Computed values

SiGe (110) on top of PbSe (110)
functional: r2SCAN+rVV10
work of separation: 1.02 J/m²
shortest distance across: 2.28 Å

I-42d CuInTe2(110) on I-42d AgAlTe2(110)
functional: r2SCAN+rVV10
remark: not checked against measurements
valence offset (film less substrate): 0.55 eV
conduction offset (film less substrate): -0.74 eV

Pd (001) in contact with W2C (101) (ζ-Fe2N structure)
functional: r2SCAN+rVV10
work of separation: 4.31 J/m²
work of adhesion (at most twice the metal's surface energy): 4.20 J/m²
contact angle: 0 degrees
spacing: 1.78 Å

In0.3125Ga0.6875As/InP heterostructure on a (001) InP substrate
functional: HSE06 + SOC
electron barrier from the first layer into the second: 0.280 eV
hole barrier from the first layer into the second: 0.515 eV
computed first layer's gap: 0.589 eV
computed second layer's gap: 1.384 eV

WSi2 (001) on top of ferroelectric orthorhombic HfO2 (100)
functional: r2SCAN+rVV10
shortest distance across: 1.72 Å
interface dipole: 0.49 eV

NiAl (110) on top of In4Sn3O12 (001)
functional: r2SCAN+rVV10
remark: this method failed a lab check: work of separation
work of separation: 2.11 J/m²

Al (111) in contact with ZrO2 (100) (polar orthorhombic hafnia structure)
functional: r2SCAN+rVV10 with HSE06 band edges
electron barrier: 1.06 eV
experiment: Al on ZrO2: Schottky barrier for electrons 2.7 eV (ALD film on (100) Si, internal photoemission)

crystalline HfZrN2–a-ZrO2 interface, interfacial oxygen 4.5 nm⁻²
functional: r2SCAN
remark: a learned potential made the glass; this method failed its lab check
effective work function: 3.730 eV